Calculated properties

| Crystal | Symmetry | System | Method | Remark | Total magnetic moment per atom [μ_B/atom] |
|---|---|---|---|---|---|
| cubic CoMn2V | Fm-3m | (110) facet, 6.0 Å thick layer | DFT-PBEsol | doubtful | 1.17 |
| orthorhombic Ni6Pt5Mn | Cmmm | (010) facet, 16.8 Å thick layer | GAM | - | 0.83 |
| tetragonal Ni2PdPtFe2 | P4/mmm | (110) facet, 5.6 Å thick layer | DFT-HSE06 | - | 1.52 |
| tetragonal Ni4Pt5Co | P4/mmm | - | DFT-r2SCAN | - | 0.78 |
| orthorhombic Co5Si3 | Cmmm | - | DFT-r2SCAN | - | 0.17 |
| Cu4Ni | - | (110) film, around 8 Å thick, {210} surface in the parent cubic setting, substitutional Ru on the outermost Cu sites | DFT-r2SCAN | - | 0.61 |
| TiMn2Sb | Fm-3m | (110) surface, 8.5 Å film | DFT-PBEsol | doubtful | 0.54 |
| orthorhombic Ni4Pd2RuFeB4 | Amm2 | - | BEEF-vdW | - | 0.21 |
| tetragonal Cr2La2CSi2 | I4/mmm | (100) facet, 9.9 Å thick layer | DFT-r2SCAN | doubtful | 0.53 |
| monoclinic CoRh | P2/m | (001) facet, 18.9 Å thick layer | DFT-r2SCAN | - | 1.39 |
| trigonal Ga2Fe3Nb | P-3m1 | - | DFT-PBEsol | - | 0.12 |
| orthorhombic gadolinium indate | Pnma | - | DFT-PBEsol | - | 1.40 |
| cubic Mn2NbZr | Fm-3m | - | DFT (LDA) | - | 0.06 |
| tetragonal Rh2CoZrTi2 | I4mm | - | DFT-PBEsol | - | 0.02 |
| trigonal Cu2Ni3Co | P-3m1 | (0001) facet, 6.1 Å thick layer | DFT-r2SCAN | doubtful | 0.64 |
| tetragonal Rh5FeMg4 | P4/mmm | (101) facet, 6.0 Å thick layer | DFT-PBEsol | - | 0.38 |
| FeNaGe2O6 pyroxene | - | (001) facet, 7.9 Å thick layer | r²SCAN+rVV10 | not the ground state | 0.50 |
| CoNi2 | - | (001) film, about 12 Å thick ({111} on the underlying cubic axes), with Pt for the outermost Ni | TASK | - | 1.01 |
| TmPd2Sn | Fm-3m | - | DFT-PBEsol | - | 0.36 |
| VMnFeCo | F-43m | (110) surface, 4.0 Å film | DFT-r2SCAN | doubtful | 1.25 |
| Mn2As2O7 | C2/m | (110) surface, 10.4 Å film | BLYP+U | not the ground state | 0.91 |
| orthorhombic Mn2YPN | Cmcm | - | r²SCAN+rVV10 | - | 1.02 |
| monoclinic Ga2Co4Ca3 | C2/m | (010) facet, 8.2 Å thick layer | DFT-HSE06 | - | 0.67 |
| Au4Fe | - | (101) film, around 8 Å thick, {551} surface in the parent cubic setting, substitutional Ag on the outermost Au sites | DFT-HSE06 | - | 0.68 |